First-principles data

Within HSE06 on r2SCAN geometries, an O atom (bonded to 1 In and 2 Ga; 3.66 Å from the defect) at an O vacancy (charge 0; the missing O was bonded to 2 In and 1 Zn; nearest metals In at 1.6 Å, In at 1.9 Å, Zn at 3.4 Å, Zn at 3.4 Å and Zn at 3.5 Å) in amorphous InGaZnO4 of low density (5.53 g/cm³) (remark: such values missed their lab check; a learned potential made the glass) is found to have a ¹⁷O quadrupole coupling constant (C_Q) of 5.87 MHz.
Within r2SCAN, an O atom (bonded to 1 In and 3 Zn; 2.60 Å from the defect) at an O vacancy (charge +2; the missing O was bonded to 2 In and 2 Zn; nearest metals Zn at 1.9 Å, In at 2.2 Å, In at 2.3 Å, Zn at 2.5 Å and In at 3.6 Å) in amorphous InGaZnO_x (In/Ga/Zn molar ratio 3/1/2) (remark: such values missed their lab check; a learned potential made the glass) is found to have a ¹⁷O quadrupole coupling constant (C_Q) of -1.91 MHz and a quadrupolar asymmetry parameter η_Q of 0.73.
An O atom (bonded to 3 Ga; 3.75 Å from the defect) at interstitial H (charge +1; as a hydroxyl; nearest metals Zn at 2.2 Å, Zn at 2.4 Å, Zn at 2.5 Å, Ga at 2.7 Å and Zn at 2.9 Å) in amorphous GaZnO_x (Ga/Zn = 2/1) was studied in r2SCAN (remark: such values missed their lab check; a learned potential made the glass), where its ¹⁷O quadrupole coupling constant (C_Q) equals 5.63 MHz and its quadrupolar asymmetry parameter η_Q equals 0.37.